Computed values

| Crystal | Space group | System | Theory | Remark | Result |
|---|---|---|---|---|---|
| amorphous InGaZnO4 (cooled at 3 K/ps) | - | Zn atom (bonded to 4 O; 3.67 Å from the defect) at interstitial H (charge -1; as H on metal; nearest metals Ga at 1.7 Å, Zn at 1.9 Å, Ga at 2.4 Å, Ga at 2.6 Å and Ga at 3.2 Å) | LAK on r²SCAN geometries | such values missed their lab check; a learned potential made the glass; usually not the lowest form at this charge | ⁶⁷Zn NQCC (C_Q) 24.9 MHz |
| interstitial H in amorphous In-Ga oxide (In:Ga = 2:1) | - | charge -1, with H bonded to In at 1.96 Å, In at 2.00 Å, and 2.65 Å from the nearest O | r2SCAN | a learned potential made the glass; this method's wavenumbers just missed their lab check | highest H vibrational frequency in the harmonic approximation 1202 cm-1; H Bader charge -0.49 e |
| initially bare Cu(110), after adsorbing 16.7 O per nm² | - | removal of one surface atom as Cu(g), 0.72 nm² cell | RPBE//r²SCAN+rVV10 | not checked against measurements; a rebuilt layer, which a real surface needn't reach; an upper bound; r2SCAN+rVV10's magnetism here may be an artefact | removal energy of the most easily removed site found, with surface species providing any ligands 3.33 eV |
| surface reaction SiH3* → SiH2* + H* on the Si-terminated IrSi(011) surface (axes b < a < c) | - | - | harmonic transition-state theory on optB88-vdW//rev-vdW-DF2 | the same calculation in rev-vdW-DF2 missed its lab check on barriers; the saddle is mainly another motion than the bond's breaking; further bonds break past the saddle | log10 of the forward rate coefficient in s⁻¹ at 200 °C 7.7; log10 of the forward rate coefficient in s⁻¹ at 300 °C 8.6; log10 of the forward rate coefficient in s⁻¹ at 400 °C 9.2; log₁₀(k_−1/s⁻¹), reverse step, per site with θ = 1 for each reacting adsorbate, T = 300 °C 6.4 |
| tetragonal Hf0.5Zr0.5O2:La,Ta (P42/nmc, 12.5% La and 12.5% Ta relative to all cations) | - | fully relaxed, single Hf12Zr12La4Ta4O64 SQS | PBEsol | the same calculation in r2SCAN+rVV10 missed its lab check; the polar phase is strongly distorted; the tetragonal cell is distorted, and is tetragonal only on average | E − E_Pca2_1 -30.1 meV per formula unit |
| neutral Mn atom interacting with a neutral Mo atom in vacuum | - | most stable electronic state found, E = 0 for the dissociated atoms | scalar-relativistic LDA | not checked against measurements | interaction energy ΔE_int at 0.6 Å 953.1 eV; interaction energy ΔE_int at 0.7 Å 520.2 eV; interaction energy ΔE_int at 0.8 Å 284.8 eV; interaction energy ΔE_int at 0.9 Å 159.9 eV; interaction energy ΔE_int at 1 Å 90.85 eV; interaction energy ΔE_int at 1.1 Å 50.92 eV |
| cubic TaN | Fm-3m | shear plane (001), shear direction [110], remaining stresses zero | r2SCAN | in r2SCAN the structure is unstable, or nearly so, even before it's strained | elastic strain energy per atom at a shear strain of 1.4% 0.3 meV/atom; elastic strain energy per atom at a shear strain of 3.5% 1.9 meV/atom; elastic strain energy per atom at a shear strain of 7% 8.2 meV/atom; elastic strain energy per atom at a shear strain of 10.5% 19.4 meV/atom; elastic strain energy per atom at a shear strain of 14% 34.2 meV/atom; elastic strain energy per atom at a shear strain of 15.8% 42.7 meV/atom |
| one Pt atom on free-standing graphene with a 21.8° tilt boundary of pentagons and heptagons | - | - | rev-vdW-DF2 on r²SCAN+rVV10 geometries | the same calculation in r2SCAN+rVV10 missed its lab check | E_ads at the most favorable site, referenced to the isolated atom, positive for binding 2.36 eV; ΔETS for atom permeation, referenced to the gas-phase atom 2.48 eV; energy relative to an adatom on the pristine sheet at its deepest site -0.50 eV; energy at the through-sheet saddle point with respect to an adatom on the defect-free sheet 4.34 eV |
| IrAl | Pm-3m | Co on Ir's site at the antiphase boundary on (110), with a shift of 1/2[1-11], after sliding sideways from the ideal structure | PBEsol on r²SCAN geometries | not checked against measurements; the reference site may not be converged; this method finds another magnetic state | segregation energy at the site closest to the fault plane (negative = bound) 0.148 eV; minimum segregation energy among sites near the fault, negative if attractive 0.146 eV |
| TeCl + SiH3⁺ product channel in the gas-phase dissociation of Te(SiH3)Cl⁺ | - | - | ωB97M-V//ωB97X-D3(BJ) | not checked against measurements | dissociation energy D_0 2.05 eV |
| gaseous IrO2Cl | - | name: chlorodioxoiridium | ωB97M-V//ωB97X-D3(BJ) | - | Ir 5d AO contribution to the ionized MO (vertical ionization) 43 %; Cl 3p AO contribution to the ionized MO (vertical ionization) 38 %; O 2p AO contribution to the ionized MO (vertical ionization) 18 %; rms radius of the orbital vacated by ionization without geometry relaxation 1.7 angstrom |
| an extra F atom in amorphous W2N | - | in one cell, at the most stable site, with nearby atoms W 2.15, W 2.19, W 2.37 Å away | r2SCAN | a learned potential made the glass | net Bader charge of the fluorine atom -0.77 e; estimated fluorine partial volume v_F 6.4 Å^3; maximum host-atom displacement d_max (found for nitrogen) 1.35 angstrom |
| V_Si near the interface of a pseudomorphic Si0.75Ge0.25 epilayer on Si(001) | - | 4.8 Å inside the Si0.75Ge0.25 layer from interface no. 1, 4-fold Si coordination | HSE06 | one site in one model; one charge is only metastable; the defect moves or rebonds away from this site; includes a wider rearrangement of the stack; this method missed its lab check | ε(+1/0) − E_VBM, Si 0.05 eV; EC − Et (+1/0, Si) 1.08 eV |
| aqueous cleavage of the Ge-S bond of Ge(OH)3-SGeH3 (a cluster model of sulfur-passivated germanium) by acid hydrolysis with H3O⁺ | - | 1 M etchant, 3 more waters treated explicitly, associative channel | PBE0-D3(BJ)/SMD//B3LYP-D4 | this method missed its lab check; probably too high, as the hydronium must stay beside the bond | Gibbs free energy of association of the separated reactants into the reactant complex at 25 °C 17.9 kJ/mol; free energy of TS1 with respect to the isolated reactants at 25 °C (Ge–O formation with 2 H transfers) 100.0 kJ/mol; ΔG of the adduct intermediate with respect to the separate reactants at 25 °C 89.7 kJ/mol; free-energy change from the separated reactants to the second transition state (Ge–S bond scission accompanied by hydrogen transfer) at 25 °C 89.2 kJ/mol; ΔG of the product complex vs. separated reactants (25 °C) 53.8 kJ/mol |
| gas-phase reaction CH2CHCHCCH2 → CH2CCHCCH + H2 | - | - | RPBE//PBE0-D3(BJ) | not checked against measurements | enthalpy change for the reaction at 298 K 173.7 kJ/mol |
| α-quartz SiO2 | - | F_i-P_Si associate, charge +1, spin 1/2, about C1 symmetry, nucleus: Si with 4 O at 1.62 to 1.88 Å and 1 F at 1.64 Å, 1.88 Å from the atom with the most spin | r²SCAN on HSE06 geometries | HSE06, which gave the structure, may spread the hole too far; the isotropic part lacks core polarization | ²⁹Si isotropic hf coupling (Axx + Ayy + Azz)/3 15.9 MHz; axial spin-dipolar term b of the ²⁹Si A-tensor (A∥ = a_iso + 2b) -0.37 MHz |
| HfO2/SiO2 bilayer on (110) silicon | - | Hf atom (bonded to 7 O at 2.03 to 2.51 Å; 4.1 Å into the amorphous HfO2 from the SiO2/HfO2 interface nearest the channel's upper face) in a stack | HSE06 ΔSCF | atoms' shifts narrowly missed their lab check; one small model of the interface; a final state kept from drawing electrons into an empty level; the frozen core made Hf's shifts 21% too large in test molecules | ΔEB(Hf 4f) referenced to the average line position inside the a-HfO2 layer 0.01 eV |
| 4H-SiC | - | W_Si center, 4H polytype, charge +2, on the Si site with 4 C at 1.88 to 1.89 Å, atom: W with 4 C at 1.96 Å, part of the defect | r2SCAN | - | W Bader charge q (ground state) 1.90 e |
| beta-Si3N4 | - | Mn_Si center, μ_tot(q = 0) = 3 μB, μ_tot(q = -1) = 4 μB | r2SCAN | such energies were too low in their lab check | vertical emission energy for radiative capture of an electron by the defect in charge state 0 2.84 eV; vertical photoionization energy for electron emission from charge state -1 4.32 eV; vertical emission energy for radiative hole capture at charge state -1 0.67 eV; vertical photoionization energy for hole emission from charge state 0 2.15 eV |
| gas-phase reaction AlEt3 + H2O → AlEt2(OH) + C2H6 | - | - | CCSD(T)//PBE0-D3(BJ) | not checked against measurements; the reactants first form a complex; the barrier from the reactants' complex may be much higher | ΔH^‡ at 298 K for one step, referenced to isolated reactants -12.8 kJ/mol |
| gas-phase dissociative electron attachment e⁻ + SiMe → Si⁻ + CH3 | - | - | r²SCAN-D4//ωB97X-D3(BJ) | not checked against measurements | thermodynamic threshold energy at 0 K 1.30 eV |
| orthorhombic NiSi | Pnma | free-standing (100) slab, 0.77 nm thick,, 12 atomic layers, Si termination top and bottom, bulk-truncated d12(Si–Ni) = 0.87 Å, ordered H adatoms (5.4 nm⁻²) on the top face only | PBEsol on rescaled r²SCAN geometries | not checked against measurements | hydrogen adsorption energy ΔE_ads per adatom (referenced to ½ H2, negative if favorable, without zero-point correction) -0.62 eV |
| amorphous mixed oxide of indium, gallium and zinc in the atomic proportions 2:1:3 | - | Zn atom (bonded to 5 O; 3.33 Å from the defect) at an O vacancy holding one H (charge -1; as H on metal; the missing O was bonded to 1 In, 1 Ga and 2 Zn; nearest metals In at 1.9 Å, Ga at 1.9 Å, Zn at 2.4 Å, Zn at 2.4 Å and Zn at 3.4 Å) | HSE06 on r²SCAN geometries | such values missed their lab check; a learned potential made the glass; it may ionize in a larger cell; metals trap two of the electrons, and in HSE06 such forms are almost never as stable as charge +1 | ⁶⁷Zn NQCC (C_Q) 35.8 MHz |
| tetragonal La3Nb2N6 | I4/mmm | crystal structure from r2SCAN | PBEsol + Boltzmann transport with a constant mean free path | not checked against measurements | transverse orbital magnetoresistance ratio averaged over three axes for field times mean free path of 100 T nm 1.3 %; transverse orbital magnetoresistance ratio averaged over three axes for field times mean free path of 1000 T nm 39 %; ordinary (orbital) longitudinal magnetoresistance averaged over three axes at a field–mean-free-path product of 100 T nm 0.69 %; ordinary (orbital) longitudinal magnetoresistance averaged over three axes at a field–mean-free-path product of 1000 T nm 9.4 % |